{"formula": "BaSb2Te4", "sg": "Pnma", "case": "(201) facet", "xc": "r2SCAN+rVV10", "remark": "may be polar", "surface energy [J/m2]": 0.42}